| Compound | System | Functional | Remark | Result |
|---|---|---|---|---|
| pristine Cu(111) | reaction [C5H9O2]* + Hf(NMe2)4 → NMe2* + [C5H9O2]Hf(NMe2)3* (Hf(NMe2)4 = tetrakis(dimethylamido)hafnium) at a full inhibitor layer of pivalic acid (bound by tBuCOOH → C5H9O2* + ½ H2; 3.4 per nm²), less one molecule per cell,, 1.48 nm² cell, gas at 10 Pa | transition-state theory on rev-vdW-DF2//r²SCAN+rVV10 | not checked against measurements; an unconfirmed saddle; with estimated vibrations | log10[k(250 °C)/s⁻¹] for the adsorbed precursor state reacting -0.2 |
| P in place of one Al atom in the top plane of the Al(111) surface | - | rev-vdW-DF2 | - | height of P relative to the top atomic plane of the clean surface -0.05 Å; P displacement from the ideal lattice site 0.80 Å; P–Al nearest-neighbour distance 2.41 Å; P Bader charge -1.80 e; largest atomic displacement in the host lattice 0.28 Å |